According to r2SCAN ΔSCF on r2SCAN+rVV10 geometries, an O atom (in ClMoO2; bonded to Mo; one of 2 alike) of the adsorbed product of the step Si-H* + MoO2Cl2 → Si-MoO2Cl* + HCl on Si(100)-(2×1), with one H on each dimer atom (coverage 0.85 per nm²) (remark: not checked against measurements; the product may have lower forms; less sure, as electrons probably drifted into a level that the hole pulls down) has a core-level O 1s binding-energy shift (relative to O bonded to Mo in gaseous MoO2Cl2) of -3.23 eV and a final-state (screening) part of the O 1s shift (relative to O bonded to Mo in gaseous MoO2Cl2) of -2.42 eV.
According to r2SCAN meta-GGA, a Mg–C defect pair (Mg(Hf)–C(O)) in hafnium zirconate (space group Pc, No. 7) (polar orthorhombic phase, Hf and Zr in alternate (001) planes, charge +2, on the O site with 2 Hf at 2.04 to 2.13 Å and 1 Zr at 2.17 Å) (remark: such values missed their lab check) has an initial-state O 1s binding-energy shift from the perfect crystal (one atom 4.1 Å from the defect's centre) of 0.50 eV, an initial-state O 1s binding-energy shift from the perfect crystal (one atom 4.9 Å from the defect's centre) of 0.50 eV, an initial-state O 1s binding-energy shift from the perfect crystal (one atom 5.1 Å from the defect's centre) of 0.47 eV and an initial-state O 1s binding-energy shift from the perfect crystal (one atom 5.7 Å from the defect's centre) of 0.44 eV.
According to rev-vdW-DF2//r2SCAN+rVV10, the reaction Si* + F* + Hhfac(g) → Si(hfac)* + HF(g) at a top Si atom (originally bonded to 3 O and 1 F) on amorphous SiO2 film surface carrying 4.1 fluorine atoms per nm² (1.45 nm² cell) (remark: not checked against measurements; one patch of a glass that a learned potential made) has a reaction energy of the ligand's uptake of 0.82 eV.
At the HISS level, N on O's site in amorphous InGaZnO4 (cooled at 270 K/ps) (mean over sites) (remark: a learned potential made the glass; not checked against measurements, and a related check on crystals missed; a single hole may be bound too weakly) shows a transition level below conduction band (+1/0) of 1.35 eV, a transition level below conduction band (0/-1) of 1.23 eV, a transition level above valence band (+1/0) of 2.01 eV and a transition level above valence band (0/-1) of 2.12 eV.
According to harmonic transition-state theory on RPBE//rev-vdW-DF2, the reaction Ir(CO)4* → Ir(CO)3* + CO* on Ir(111) has a log10 of the backward rate constant in s⁻¹ (300 °C, per site at unit coverages) of 2.2.
At the PBEsol + Boltzmann transport level, H/Ru(0001) (hcp Ru) at 7.9 H atoms/nm² after random deposition and annealing (mean of 2 samples, 101 Å² surface cell) (remark: the same calculation in r2SCAN missed its lab check) shows a diffuseness 1 - p of electron scattering (share of drift momentum lost, 0 if specular) of 0.264 and an added resistivity times thickness per surface of a thick film of 1.90 μΩ cm nm.
At the BEEF-vdW on rev-vdW-DF2 geometries level, an ordered monolayer of the silanetriol C4H12O3Si (O-H* + R-Si(OH)3 → O-Si(OH)2R* + H2O, R = butyl) on β-Si3N4(0001) surface with 6.0 OH/nm² and 6.0 NH/nm² (remark: not checked against measurements; the silanes aren't cross-linked; a small difference, which magnifies errors) shows a reaction energy per added molecule (on going from 2.00 to 4.00 per nm², negative if favourable) of -0.1 eV.
At the transition-state theory with Eckart tunneling on ωB97M-V//ωB97X-D3(BJ) level, the gas-phase reaction WF6 + SiH3OH → W(OSiH3)F5 + HF (second reactant: a molecular model of a lone silanol, in its smallest model; surface modeled: silica) (remark: not checked against measurements) shows a log10 of the reaction probability per collision (100 °C, high-pressure limit) of -13.2, a log10 of the reaction probability per collision (200 °C, high-pressure limit) of -11.6, a log10 of the reaction probability per collision (300 °C, high-pressure limit) of -10.5 and a log10 of the reaction probability per collision (400 °C, high-pressure limit) of -9.7.
At the HSE06 hybrid DFT level, H at an interstitial site in zinc-blende gallium(III) phosphide (charge 0, spin 1/2, about C3v symmetry, nucleus: Ga with 4 P at 2.35 to 2.38 Å and 1 H at 2.53 Å, 3.9 Å from the atom with the most spin, mean of 3 alike) (remark: this charge is never the stable one; the isotropic part lacks core polarization) shows a principal ⁶⁹Ga hyperfine value (smallest in size) of 233 MHz, a principal ⁶⁹Ga hyperfine value (middle in size) of 233 MHz and a principal ⁶⁹Ga hyperfine value (largest in size) of 258 MHz.
At the r2SCAN on r2SCAN+rVV10 geometries level, niobium-doped 2H-MoTe2 (P63/mmc) at a doping level of 4.1×10²⁰ atoms/cm³ (3.12% Mo-site substitution) (bulk layered crystal, periodic array of neutral dopants, at the undoped r2SCAN+rVV10 lattice, no spin-orbit coupling) (remark: not checked against measurements; the sampled k-points may miss some valleys) shows a Fermi level below the valence band edge of 0.095 eV and a Fermi level below the conduction band edge of 0.955 eV.
At the ωB97X-D3(BJ) level, gaseous TiCl(NH2)3⁻ (doublet, anion of: triamidochlorotitanium) shows a lowest Hirshfeld spin population on one amido ligand of 0.02 and a highest Hirshfeld spin population on one amido ligand of 0.03.
According to ωB97M-V//ωB97X-D3(BJ), the dissociation of gaseous TiCl3(OH)⁻ into TiCl3 and OH⁻ (remark: not checked against measurements) has a dissociation energy at 0 K of 5.05 eV.